Crystal, System, Functional, Remark, Quadrupole coupling C_Q of ⁶⁷Zn [MHz], Field-gradient asymmetry η
a-Ga-Zn-O (cation ratio Ga:Zn = 1:5), "Zn atom (with a share of the trapped electrons; neighbours O at 1.94, 2.10 and 2.14 Å; nearest metal Zn at 2.42 Å; 1.59 Å from the defect) at an O vacancy (charge 0; the missing O was bonded to 1 Ga and 2 Zn; nearest metals Zn at 1.6 Å, Zn at 1.6 Å, Ga at 2.4 Å, Zn at 2.7 Å and Zn at 2.8 Å)", LAK on r²SCAN geometries, "such values missed their lab check; a learned potential made the glass; the sign means little, as η is near 1", -22.6, 0.99